amorphous InGaZnO4 with a low mass density of 5.53 g cm⁻³, O atom (bonded to 2 In and 1 Ga; 3.28 Å from the defect) at an O vacancy holding one H (charge -1; as H on metal; the missing O was bonded to 1 In and 2 Ga; nearest metals Ga at 1.6 Å, In at 2.3 Å, Ga at 2.6 Å, Zn at 3.5 Å and Ga at 3.5 Å) | LAK on r2SCAN geometries (remark: such values missed their lab check; a learned potential made the glass; metals trap two of the electrons, and in HSE06 such forms are almost never as stable as charge +1; includes a lasting rearrangement of the glass) | quadrupole coupling C_Q of ¹⁷O: 4.55 MHz